First-principles data

[DFT-PBEsol] cubic AgGa7 (Fm-3m, cubic), neutral Ga self-interstitial, 32-atom simulation cell (remark: doubtful: a reported test of magnetic order or of stability may not show what is said of it): largest displacement magnitude among host-lattice atoms = 0.810 Å